formula; space group; theory; volume [Å³ per atom]
Sc₂AsPO₈; I4̄m2; r²SCAN; 11.1